First-principles data

At the DFT (r2SCAN) level, scandium digermanide [Cmcm, #63] (at 600 K) shows a third-order force as a percentage of the second-order force for classical thermal displacements of 27, a 100 × τ$_{4ph}$⁻¹/τ$_{total}$⁻¹ for heat-carrying modes of 14 and a coherence contribution to lattice thermal conductivity in percent of 6.

According to DFT (r2SCAN), ZnNa$_{2}$B$_{6}$O$_{11}$ [C2/c, #15] (at 300 K) has a third-order force as a percentage of the second-order force for classical thermal displacements of 12, a 100 × τ$_{4ph}$⁻¹/τ$_{total}$⁻¹ for heat-carrying modes of 32 and a coherence contribution to lattice thermal conductivity in percent of 43.

According to DFT (r2SCAN), Al$_{4}$GaAgS$_{8}$ [P$\bar{4}$2m, #111] (at 600 K) has a third-order force as a percentage of the second-order force for classical thermal displacements of 25, a 100 × τ$_{4ph}$⁻¹/τ$_{total}$⁻¹ for heat-carrying modes of 26 and a coherence contribution to lattice thermal conductivity in percent of 17.

According to DFT (r2SCAN), Y6Al2SiS14 [P3] (at 600 K) has a third-order force as a percentage of the second-order force for classical thermal displacements of 23, a 100 × τ$_{4ph}$⁻¹/τ$_{total}$⁻¹ for heat-carrying modes of 12 and a coherence contribution to lattice thermal conductivity in percent of 34.

According to DFT (r2SCAN), Ba$_{3}$BP$_{3}$O$_{12}$ [Ibca, #73] (at 300 K) has a third-order force as a percentage of the second-order force for classical thermal displacements of 13, a 100 × τ$_{4ph}$⁻¹/τ$_{total}$⁻¹ for heat-carrying modes of 23 and a coherence contribution to lattice thermal conductivity in percent of 44.

At the DFT (r2SCAN) level, NiFeTi$_{2}$Sb$_{2}$ [R3m, #160] (at 300 K) shows a third-order force as a percentage of the second-order force for classical thermal displacements of 13, a 100 × τ$_{4ph}$⁻¹/τ$_{total}$⁻¹ for heat-carrying modes of 2 and a coherence contribution to lattice thermal conductivity in percent of 1.

According to DFT (r2SCAN), Zr$_{5}$Sc$_{2}$O$_{13}$ [R3, #146] (at 300 K) has a third-order force as a percentage of the second-order force for classical thermal displacements of 12, a 100 × τ$_{4ph}$⁻¹/τ$_{total}$⁻¹ for heat-carrying modes of 8 and a coherence contribution to lattice thermal conductivity in percent of 59.

According to DFT (r2SCAN), Al$_{5}$CoSc [P4/mmm, #123] (at 300 K) has a third-order force as a percentage of the second-order force for classical thermal displacements of 14, a 100 × τ$_{4ph}$⁻¹/τ$_{total}$⁻¹ for heat-carrying modes of 5 and a coherence contribution to lattice thermal conductivity in percent of 1.

At the DFT (r2SCAN) level, ZrCaGeO$_{5}$ [P$\bar{1}$, #2] (at 300 K) shows a third-order force as a percentage of the second-order force for classical thermal displacements of 15, a 100 × τ$_{4ph}$⁻¹/τ$_{total}$⁻¹ for heat-carrying modes of 13 and a coherence contribution to lattice thermal conductivity in percent of 20.

At the DFT (r2SCAN) level, InYTeO$_{6}$ [P$\bar{3}$1c, #163] (at 300 K) shows a third-order force as a percentage of the second-order force for classical thermal displacements of 13, a 100 × τ$_{4ph}$⁻¹/τ$_{total}$⁻¹ for heat-carrying modes of 3 and a coherence contribution to lattice thermal conductivity in percent of 3.

According to DFT (r2SCAN), BiCsO$_{2}$ [C2/c, #15] (at 300 K) has a third-order force as a percentage of the second-order force for classical thermal displacements of 21, a 100 × τ$_{4ph}$⁻¹/τ$_{total}$⁻¹ for heat-carrying modes of 16 and a coherence contribution to lattice thermal conductivity in percent of 10.

At the DFT (r2SCAN) level, Au$_{4}$Ti [I4/m, #87] (at 600 K) shows a third-order force as a percentage of the second-order force for classical thermal displacements of 28, a 100 × τ$_{4ph}$⁻¹/τ$_{total}$⁻¹ for heat-carrying modes of 20 and a coherence contribution to lattice thermal conductivity in percent of 13.

According to DFT (r2SCAN), GaRuMoLi [F$\bar{4}$3m, #216] (at 300 K) has a third-order force as a percentage of the second-order force for classical thermal displacements of 12, a 100 × τ$_{4ph}$⁻¹/τ$_{total}$⁻¹ for heat-carrying modes of 8 and a coherence contribution to lattice thermal conductivity in percent of 1.

At the r2SCAN+rVV10 level, K2PtCl6-type cesium hexachlorotechnetate (at 300 K) shows a third-order force as a percentage of the second-order force for classical thermal displacements of 22, a 100 × τ$_{4ph}$⁻¹/τ$_{total}$⁻¹ for heat-carrying modes of 15 and a coherence contribution to lattice thermal conductivity in percent of 10.

At the DFT (r2SCAN) level, Ru$_{2}$MgBa$_{3}$O$_{9}$ [P$\bar{3}$m1, #164] (at 600 K) shows a third-order force as a percentage of the second-order force for classical thermal displacements of 21, a 100 × τ$_{4ph}$⁻¹/τ$_{total}$⁻¹ for heat-carrying modes of 9 and a coherence contribution to lattice thermal conductivity in percent of 14.

At the r2SCAN+rVV10 level, CdZnTeSe [Cc] (at 300 K) shows a third-order force as a percentage of the second-order force for classical thermal displacements of 22, a 100 × τ$_{4ph}$⁻¹/τ$_{total}$⁻¹ for heat-carrying modes of 17 and a coherence contribution to lattice thermal conductivity in percent of 2.